Formula  Symmetry  Theory  ΔH_mix relative to GaAl₄N₅ (Imm2) and ScAl₄N₅ (Imm2) [meV/atom]
ScGaAl₈N₁₀  Cm  DFT-HSE06  3.953